First-principles data

Q: What does r2SCAN give for the As_2O≡Ga• defect near the interface of Al$_2$O$_3$ on cation-ended In$_{0.5}$Ga$_{0.5}$As(001) (0.5 Å into the In0.5Ga0.5As from interface 2, the lower cation-terminated (001) face of In0.5Ga0.5As against Al2O3, total charge +1, reaction: Ga-H + H in a bond of the channel → bare Ga + H2) (remark: one path at one site in one model; the bonds that change differ from those named; not checked against measurements)?
A: The reactant-state energy relative to the separated neutral dangling bond, H$_2$ gas molecule and hole at the top of the In$_{0.5}$Ga$_{0.5}$As valence band is -0.67 eV, the activated-complex energy relative to an isolated uncharged dangling bond, H$_2$ in vacuum and a hole at the In$_{0.5}$Ga$_{0.5}$As valence-band top is 0.18 eV and the final-state energy relative to the isolated neutral dangling bond, gas-phase H$_2$ and a hole at the In$_{0.5}$Ga$_{0.5}$As VBM is -0.85 eV.